DFT results

With DFT (r2SCAN), we obtain for V_O[0] in Nb8Ag5O24 (space group #16) (O-rich regime) a formation energy of 1.24 eV.
Calculations on K2NiSnSe4 (space group I4/mcm) with hybrid DFT (HSE06) yield a calculated band gap of 2.29 eV.
Calculations on SnGa3InTa12C8 (space group #156) with DFT (r2SCAN) yield an E_f of -0.58 eV atom⁻¹.
Calculations on IrLi2 (space group #194) with DFT (r2SCAN) yield a magnetic moment of 0.00 μB/atom.
Calculations on FrScTe2 (space group C2/c) with DFT (r2SCAN) yield a ρ of 4.73 g/cm^3 and an energy relative to competing phases of 60 meV per atom.
Calculations on KMn5Ge3 (space group P4/mmm) with DFT (r2SCAN) yield a largest local moment of 3.79 μ_B, a net magnetization of 0.81 T, an abs((N_↑ − N_↓)/(N_↑ + N_↓)) at E_F of 34 % and an energy advantage of parallel spin alignment over the best alternative arrangement of -87 meV per magnetic atom.
Calculations on AlFe3Ta2Sb (space group #62) with DFT (r2SCAN) yield an energy relative to competing phases of 101 meV per atom.
Calculations on Al2Fe3Mn (space group #65) with DFT (r2SCAN) yield a cell volume per atom of 12.7 Å3/atom.
With DFT-PBEsol, we obtain for WTa35N18 (space group #8) a calculated band gap of 0.00 eV.
With PET-MAD corrected by r²SCAN, by classical dynamics, we obtain for Bi5La3O12 (space group #217) (element: O, temperature: 1200, vacancies: 2) (remark: from a line fitted to a curved Arrhenius plot) an Arrhenius barrier E_act for O diffusion at a vacancy fraction of 2% on O sites, by MD with a DFT-corrected force field of 1.67 eV.
Calculations on GaTlI4(101) surface (space group #14) with r²SCAN+rVV10 yield a surface energy γ of 0.17 J/m^2.
With DFT (r2SCAN), we obtain for IrW(011) surface (space group #51) a surface energy γ of 3.09 J/m^2.
With hybrid DFT (HSE06), we obtain for GaRbPo2 (space group #140) a calculated minimum direct band gap of 1.48 eV, a calculated E_g (with SOC) of 0.50 eV, a ρ of 6.31 g/cm^3 and an energy relative to competing phases of 12 meV per atom.
Calculations on Ni2CoH (space group #164) with DFT (r2SCAN) yield a cell volume per atom of 8.4 Å3/atom.
Calculations on Mn2Mg5O8 (space group #71) with hybrid DFT (HSE06) (remark: the magnetic order is undecided) yield a magnetic moment of 0.00 μB/atom.
Calculations on Pt2FeIn (space group P4/mmm) with DFT (r2SCAN) yield a magnetic moment of 0.00 μB/atom.
Calculations on In3Rh6SbS4 (space group #10) with hybrid DFT (HSE06) yield a calculated minimum direct band gap of 0.58 eV, a calculated E_g (with SOC) of 0.12 eV, a ρ of 8.18 g/cm^3 and an energy relative to competing phases of 3 meV per atom.
With r²SCAN+rVV10, we obtain for HfNa2Te3 (space group #15) a rigidity modulus of 20 GPa and a modulus of elasticity of 51 GPa.
With DFT (r2SCAN), we obtain for rhombohedral NbKO3 (space group #160) a calculated minimum direct band gap of 3.65 eV.
Calculations on Co4SiP3 (space group #6) with DFT (r2SCAN) yield a bulk elastic modulus of 209 GPa.
Calculations on Hf12BaC3N12 (space group #12) with DFT (r2SCAN) yield an E_f of -1.69 eV atom⁻¹.
Calculations on Bi4Zn3RhHf12Cs (space group #38) with r²SCAN+rVV10 yield a calculated band gap of 0.00 eV.
Calculations on Ti2Sc3B4N3(10-18) surface (space group #186) with DFT (r2SCAN) yield a surface energy γ of 2.64 J/m^2.
With DFT (r2SCAN), we obtain for ZnLaCaBaO4F(101) surface (space group #69) (remark: may be polar) a surface energy γ of 1.44 J/m^2.